compound; case; method; remark; result
aqueous Si–O cleavage reaction between NH2OH (reacting at its O site) and SiF3-OSiH3 (a molecular model of SiO2); plus 3 explicit H2O, etchant conc. 1 M, proceeding associatively on a path other than the lowest found; ωB97M-V/C-PCM//B3LYP-D4; this method missed its lab check; Gibbs free energy barrier at 25 °C (largest rise from the reactants or any preceding minimum) 53.1 kJ/mol
the aqueous cleavage of the Si-O bond of SiF3-OGa(OH)2(H2O) (a cluster model of a silicate of Ga) by HF with H3O⁺; 3 further explicit waters, etchant at 1 mol/L, its parts already together, associative path; r2SCAN-D4/SMD//B3LYP-D4; "this method missed its lab check; the metal has fewer neighbors than in many solids, so may react far more easily than its film; the metal may hold too few waters; forms with a further bridge, which can be much lower, were left out"; "Gibbs free energy barrier at 25 °C (largest rise from the reactants or any preceding minimum) 42.3 kJ/mol; base-10 logarithm of the per-bond Eyring rate in s⁻¹ at 25 °C and a pre-associated etchant concentration of 1 mol L⁻¹ 5.4"
aqueous Si(SiH3)3–Br + H2O reaction (Si–Br cleavage, cluster model of Si following a halogen etch); associative route in pure H₂O, 4 explicit waters in addition to the reactants; PBE0-D3(BJ)/SMD//B3LYP-D4; "this method missed its lab check; rough, as its top isn't a saddle"; "Gibbs free energy barrier at 25 °C (largest rise from the reactants or any preceding minimum) 39.7 kJ/mol; log10 k (Eyring, per bond, k in s⁻¹, 25 °C, pure water) 5.8"
aqueous cleavage of the Zn-O bond of Zn(OH)(H2O)2-OZn(OH)(H2O)2 (a cluster model of an oxide of In, Ga, Zn or Sn, such as IGZO or ITO) by HF2⁻ with NH4⁺; 3 additional explicit water molecules, 1 M preassociated etchant, incoming ligand binds to the metal first; LC-ωPBE-D3(BJ)/SMD//B3LYP-D4; "this method missed its lab check; the metal has fewer neighbors than in many solids, so may react far more easily than its film; the metal may hold too few waters; ωB97M-V's barriers on metals are below measured ones; forms with a further bridge, which can be much lower, were left out"; "Gibbs free energy barrier at 25 °C (largest rise from the reactants or any preceding minimum, including off-path minima) 68.9 kJ/mol; base-10 logarithm of the per-bond Eyring rate in s⁻¹ at 25 °C and a pre-associated etchant concentration of 1 mol L⁻¹ 0.7"
Zn–O cleavage by H2SO4(aq) in Zn(OH)(H2O)2–OZn(OH)(H2O)2 (In, Ga, Zn or Sn oxide model cluster, e.g. for IGZO or ITO); 3 additional explicit water molecules, 1 M preassociated etchant, incoming ligand binds to the metal first; LC-ωPBE-D3(BJ)/SMD//B3LYP-D4; "this method missed its lab check; the metal has fewer neighbors than in many solids, so may react far more easily than its film; the metal may hold too few waters; ωB97M-V's barriers on metals are below measured ones; forms with a further bridge, which can be much lower, were left out"; "Gibbs free energy barrier at 25 °C (largest rise from the reactants or any preceding minimum) 29.4 kJ/mol; base-10 logarithm of the per-bond Eyring rate in s⁻¹ at 25 °C and a pre-associated etchant concentration of 1 mol L⁻¹ 7.6"
the aqueous cleavage of the Si-C bond of Si(CH3)(OH)2-CH3 (a cluster model of a low-k organosilicate) by F⁻; 3 further explicit waters, etchant at 1 mol/L, associative path; LC-ωPBE-D3(BJ)/SMD//B3LYP-D4; this method missed its lab check; "Gibbs free energy barrier at 25 °C (largest rise from the reactants or any preceding minimum) 183.6 kJ/mol; log10 of the per-bond transition state theory rate in s⁻¹ at 25 °C in 1 M etchant -19.4"
OH⁻-mediated Si–Si scission of SiF3-Si(SiH3)2GeH3 (a cluster representing SiGe) in aqueous medium; plus 3 explicit H2O, etchant conc. 1 M, proceeding associatively on a path other than the lowest found; LC-ωPBE-D3(BJ)/SMD//B3LYP-D4; "this method missed its lab check; rough, as a constrained structure stands in for a saddle"; Gibbs free energy barrier at 25 °C (largest rise from the reactants or any preceding minimum) 60.0 kJ/mol
the aqueous cleavage of the Cd-Te bond of Cd(OH)(H2O)2-TeH (a cluster model of CdTe) by HCl; 3 further explicit waters, etchant at 1 mol/L, its parts already together, a path on which the metal first binds the new group; ωB97M-V/SMD//B3LYP-D4; "this method missed its lab check; the metal has fewer neighbors than in many solids, so may react far more easily than its film; the metal may hold too few waters; ωB97M-V's barriers on metals are below measured ones"; "Gibbs free energy barrier at 25 °C (largest rise from the reactants or any preceding minimum) 57.0 kJ/mol; base-10 logarithm of the per-bond Eyring rate in s⁻¹ at 25 °C and a pre-associated etchant concentration of 1 mol L⁻¹ 2.8"
the aqueous oxidation of the Ge-Ge bond of GeH(GeH3)2-GeH3 (a cluster model of germanium) by H2O2 with F⁻; 3 further explicit waters, etchant at 1 mol/L, its parts already together, one-step oxidation; LC-ωPBE-D3(BJ)/SMD//B3LYP-D4; "this method missed its lab check; ωB97M-V's barriers for Ge and SiGe are far above those from measured etch rates"; "Gibbs free energy barrier at 25 °C (largest rise from the reactants or any preceding minimum) 189.7 kJ/mol; base-10 logarithm of the per-bond Eyring rate in s⁻¹ at 25 °C and a pre-associated etchant concentration of 1 mol L⁻¹ -20.4"
the aqueous cleavage of the Si-N bond of Si(NHSiH3)(NH2)2-NH2 (a cluster model of silicon nitride) by H3PO4 with H3O⁺; 3 further explicit waters, etchant at 1 mol/L, its parts already together, a second alternative to the lowest path found, associative path; r2SCAN-D4/SMD//B3LYP-D4; "this method missed its lab check; ωB97M-V's Si-N barriers are far below those from measured etch rates"; Gibbs free energy barrier at 25 °C (largest rise from the reactants or any preceding minimum) 44.8 kJ/mol
the aqueous cleavage of the Si-O bond of SiF3-OGa(OH)2(H2O) (a cluster model of a silicate of Ga) by HF2⁻; 3 further explicit waters, etchant at 1 mol/L, associative path; ωB97M-V/C-PCM//B3LYP-D4; "this method missed its lab check; the metal has fewer neighbors than in many solids, so may react far more easily than its film; the metal may hold too few waters; forms with a further bridge, which can be much lower, were left out"; "Gibbs free energy barrier at 25 °C (largest rise from the reactants or any preceding minimum) 48.8 kJ/mol; log10 of the per-bond transition state theory rate in s⁻¹ at 25 °C in 1 M etchant 4.2"
aqueous cleavage of the Si-O bond of SiF3-OSiH3 (a cluster model of SiO2) by water (helped by acetic acid); 3 additional explicit H₂O, etchant at 1 mol L⁻¹, associative reaction path; ωB97M-V/C-PCM//B3LYP-D4; this method missed its lab check; "Gibbs free energy barrier at 25 °C (largest rise from the reactants or any preceding minimum) 38.2 kJ/mol; log10 of the per-bond transition state theory rate in s⁻¹ at 25 °C in 1 M etchant 6.1"
H3PO4-mediated Si–O bond scission in the SiO2 model cluster Si(OH)3-OSiH3 in water; no extra explicit H2O, [etchant] = 1 M, associative mechanism; LC-ωPBE-D3(BJ)/SMD//B3LYP-D4; this method missed its lab check; "Gibbs free energy barrier at 25 °C (largest rise from the reactants or any preceding minimum) 74.5 kJ/mol; log10 of the per-bond transition state theory rate in s⁻¹ at 25 °C in 1 M etchant -0.3"
reaction SiH2(NH2)-SiH3 + OH⁻ in water that cleaves the Si-Si bond (cluster model of Si-rich nitride); 3 additional explicit H₂O, etchant at 1 mol L⁻¹, associative reaction path; DLPNO-CCSD(T)/CBS//B3LYP-D4 plus ωB97M-V/SMD solvation; this method missed its lab check; "Gibbs free energy barrier at 25 °C (largest rise from the reactants or any preceding minimum) 42.7 kJ/mol; log10 of the per-bond transition state theory rate in s⁻¹ at 25 °C in 1 M etchant 5.3"
peracetic acid (PAA) oxidation of the Si–Si bond of the Si model cluster SiF3–SiH(SiH3)2 in aqueous solution; stepwise oxidative pathway, 1 M etchant, 3 added explicit waters; ωB97M-V/SMD//B3LYP-D4; this method missed its lab check; "Gibbs free energy barrier at 25 °C (largest rise from the reactants or any preceding minimum) 48.9 kJ/mol; log10 of the per-bond transition state theory rate in s⁻¹ at 25 °C in 1 M etchant 4.2; log k_2 (Eyring, per bond, k_2 in M⁻¹ s⁻¹, 25 °C, infinite dilution) 4.2"
aq. ClO⁻ oxidation of SiHF2-SiH3 (Si-Si bond, Si cluster model); stepwise oxidative pathway, 1 M etchant, 3 added explicit waters; PBE0-D3(BJ)/SMD//B3LYP-D4; "this method missed its lab check; another path, with a much lower barrier, may be taken instead; a deeper minimum may come first, from which it would be higher; rough, as its top isn't a saddle; only the oxidant's O transfer was searched, and its Cl transfer may be much faster"; "Gibbs free energy barrier at 25 °C (largest rise from the reactants or any preceding minimum) 38.6 kJ/mol; log10 of the per-bond transition state theory rate in s⁻¹ at 25 °C in 1 M etchant 6.0"